| crystal | space group | method | result |
|---|---|---|---|
| CaAlSnH | P3m1 | r2SCAN+rVV10 | energy of formation -0.46 eV per atom |
| Li4B3N3Te2 | P321 | HSE06 with spin-orbit coupling | band gap with spin-orbit coupling in HSE06 3.10 eV; spin splitting at the valence edge in HSE06 41 meV; Rashba coefficient of the valence edge in HSE06 0.22 eV Å; share of the valence edge's spins on one axis in HSE06 100 %; overall share of the valence edge's spins on one axis in HSE06 100 %; spin splitting at the conduction edge in HSE06 1 meV |
| Ti3Ge3Sb2S(001) | P21/m | r2SCAN meta-GGA | work function 4.99 eV |
| CuNbCl6 | Cm | r2SCAN+rVV10 | energy of formation -1.34 eV per atom |